BaPtSb [No. 187] / r2SCAN+rVV10, from the optical spectrum / plasma energy of the free electrons 4.31 eV
fluorite-type CuAl2 [Fm-3m] / r2SCAN, from the optical spectrum / plasma energy of the free electrons 8.18 eV
LiMg₂Au [No. 225] / r2SCAN, from the optical spectrum / plasma energy of the free electrons 7.50 eV
SrBi₂Sb [No. 123], wavelength: 633, thickness: 10 / PBEsol, from the optical spectrum / plasma energy of the free electrons 6.72 eV
Sr₃N [No. 193] / r2SCAN, from the optical spectrum / plasma energy of the free electrons 2.86 eV
CaY3Pd4 [Im-3m], wavelength: 633, thickness: 10 / PBEsol, from the optical spectrum / plasma energy of the free electrons 5.88 eV
LuIrAl [No. 62] / r2SCAN, from the optical spectrum / plasma energy of the free electrons 3.73 eV
Ba₄PtHg₃ [No. 229] / r2SCAN+rVV10, from the optical spectrum / plasma energy of the free electrons 4.64 eV
SrMgSb₂ [No. 129] / r2SCAN, from the optical spectrum / plasma energy of the free electrons 4.41 eV
Li3MgPt2Ge2 [R3m], wavelength: 633, thickness: 10 / PBEsol, from the optical spectrum / plasma energy of the free electrons 6.79 eV
Sr₂PdSiC₆ [No. 187], wavelength: 633, thickness: 10 / PBEsol, from the optical spectrum / plasma energy of the free electrons 3.82 eV
LiMgB [No. 216], wavelength: 250, thickness: 10 / PBEsol, from the optical spectrum / plasma energy of the free electrons 6.42 eV
Sc2PbTe [P-6m2], wavelength: 633, thickness: 10 / r2SCAN+rVV10, from the optical spectrum / plasma energy of the free electrons 2.44 eV
ordered Hf₀.₅Zr₀.₅N [No. 166], wavelength: 633, thickness: 10 / PBEsol, from the optical spectrum / plasma energy of the free electrons 8.23 eV
SrCa₂Tl₃ [No. 123] / r2SCAN, from the optical spectrum / plasma energy of the free electrons 6.03 eV
CaCu₃Zn₂ [No. 191] / r2SCAN, from the optical spectrum / plasma energy of the free electrons 7.03 eV
BaIn [No. 221], wavelength: 633, thickness: 10 / PBE, from the optical spectrum / plasma energy of the free electrons 4.23 eV
MgPdAl [No. 189] / r2SCAN, from the optical spectrum / plasma energy of the free electrons 5.71 eV
PtSbS [No. 198], wavelength: 950, thickness: 200 / r2SCAN, from the optical spectrum / plasma energy of the free electrons 2.65 eV
InBi₂Te [No. 166] / r2SCAN+rVV10, from the optical spectrum / plasma energy of the free electrons 8.24 eV
Mg₂InB₂ [No. 194] / r2SCAN, from the optical spectrum / plasma energy of the free electrons 5.96 eV
HgTaS₂ [No. 194] / r2SCAN+rVV10, from the optical spectrum / plasma energy of the free electrons 3.88 eV
Na3Cu4Se4 [P2/m], wavelength: 633, thickness: 10 / PBEsol, from the optical spectrum / plasma energy of the free electrons 2.41 eV
Li₂Au₂Sn [No. 166], wavelength: 633, thickness: 10 / PBEsol, from the optical spectrum / plasma energy of the free electrons 6.98 eV